r2SCAN+rVV10 gives Pt3GeBi5 (P31m) an electrons per atom (filled shells, Bi 6s) of 1.9, a band centre from the Fermi level (filled shells, Bi 6s) of -11.00 eV, an electrons per atom (filled shells, Bi 6p) of 3.0 and a band centre from the Fermi level (filled shells, Bi 6p) of -3.26 eV.
r2SCAN+rVV10 predicts that Ba2AgAuBi2 (No. 187) has an electrons per atom (filled shells, Bi 6s) of 1.8, a band centre from the Fermi level (filled shells, Bi 6s) of -11.10 eV, an electrons per atom (filled shells, Bi 6p) of 4.5 and a band centre from the Fermi level (filled shells, Bi 6p) of -2.37 eV.
r²SCAN gives LaPd2Al5 (No. 71) an electrons per atom (filled shells, La 5d) of 2.1, a band centre from the Fermi level (filled shells, La 5d) of -2.34 eV, an electrons per atom (filled shells, La 4f) of 0.2, a band centre from the Fermi level (filled shells, La 4f) of -1.62 eV, an electrons per atom (filled shells, Pd 4d) of 9.3 and a band centre from the Fermi level (filled shells, Pd 4d) of -4.37 eV.
r²SCAN predicts that La6Ni3Zn (No. 11) has an electrons per atom (filled shells, Zn 3d) of 9.9 and a band centre from the Fermi level (filled shells, Zn 3d) of -7.32 eV.
r²SCAN gives HfRhZn3 (No. 11) an electrons per atom (filled shells, Hf 5d) of 3.3, a band centre from the Fermi level (filled shells, Hf 5d) of -2.55 eV, an electrons per atom (filled shells, Rh 4d) of 8.6, a band centre from the Fermi level (filled shells, Rh 4d) of -2.74 eV, an electrons per atom (filled shells, Zn 3d) of 9.9 and a band centre from the Fermi level (filled shells, Zn 3d) of -7.73 eV.
r²SCAN predicts that CaIn6Ga (P4/mmm) has an electrons per atom (filled shells, Ga 4p) of 1.7 and a band centre from the Fermi level (filled shells, Ga 4p) of -3.77 eV.
r²SCAN predicts that Tl3Cr2PaS6 (C2/m) has an electrons per atom (filled shells, Tl 6s) of 1.7, a band centre from the Fermi level (filled shells, Tl 6s) of -5.85 eV, an electrons per atom (filled shells, Tl 6p) of 1.1, an electrons per atom (filled shells, Cr 3d) of 4.7, a band centre from the Fermi level (filled shells, Cr 3d) of -3.28 eV and an electrons per atom (filled shells, Pa 6d) of 2.7.
r²SCAN predicts that LaAg2In (Fm-3m) has an electrons per atom (filled shells, In 5s) of 1.3, a band centre from the Fermi level (filled shells, In 5s) of -5.46 eV, an electrons per atom (filled shells, In 5p) of 2.4 and a band centre from the Fermi level (filled shells, In 5p) of -1.87 eV.
r²SCAN predicts that MgRh6As4 (P-6m2) has an electrons per atom (filled shells, Rh 4d) of 8.3, a band centre from the Fermi level (filled shells, Rh 4d) of -2.94 eV, an electrons per atom (filled shells, As 4s) of 1.6, a band centre from the Fermi level (filled shells, As 4s) of -12.53 eV, an electrons per atom (filled shells, As 4p) of 3.5 and a band centre from the Fermi level (filled shells, As 4p) of -5.14 eV.
r²SCAN gives Sr2Zn3InAl4 (P-4m2) an electrons per atom (filled shells, Al 3p) of 2.8 and a band centre from the Fermi level (filled shells, Al 3p) of -2.49 eV.
r²SCAN predicts that ScTaGe (P4/nmm) has an electrons per atom (filled shells, Sc 3d) of 1.8, a band centre from the Fermi level (filled shells, Sc 3d) of -1.81 eV, an electrons per atom (filled shells, Ta 5d) of 4.1, a band centre from the Fermi level (filled shells, Ta 5d) of -2.25 eV, an electrons per atom (filled shells, Ge 4s) of 1.4 and a band centre from the Fermi level (filled shells, Ge 4s) of -9.15 eV.
r²SCAN predicts that ScZrGe4 (No. 38) has an electrons per atom (filled shells, Ge 4p) of 2.8 and a band centre from the Fermi level (filled shells, Ge 4p) of -3.28 eV.
r²SCAN gives HoCoGe2 (No. 63) an electrons per atom (filled shells, Ge 4p) of 2.9 and a band centre from the Fermi level (filled shells, Ge 4p) of -3.57 eV.
r²SCAN predicts that La3Fe3Ga (No. 63) has an electrons per atom (filled shells, La 5d) of 2.4, a band centre from the Fermi level (filled shells, La 5d) of -1.72 eV, an electrons per atom (filled shells, La 4f) of 0.2, a band centre from the Fermi level (filled shells, La 4f) of -1.20 eV, an electrons per atom (filled shells, Fe 3d) of 6.7 and a band centre from the Fermi level (filled shells, Fe 3d) of -2.47 eV.
r2SCAN+rVV10 predicts that C2H6Br3InSe (No. 62) has an electrons per atom (filled shells, In 5s) of 1.0, a band centre from the valence band top (filled shells, In 5s) of -5.37 eV, an electrons per atom (filled shells, In 5p) of 1.5, an electrons per atom (filled shells, C 2p) of 3.4, an electrons per atom (filled shells, H 1s) of 0.7 and a band centre from the valence band top (filled shells, H 1s) of -5.18 eV.
r²SCAN predicts that Zr3CoNiPdAl3 (No. 174) has an electrons per atom (filled shells, Pd 4d) of 9.2, a band centre from the Fermi level (filled shells, Pd 4d) of -3.90 eV, an electrons per atom (filled shells, Al 3p) of 2.4 and a band centre from the Fermi level (filled shells, Al 3p) of -2.83 eV.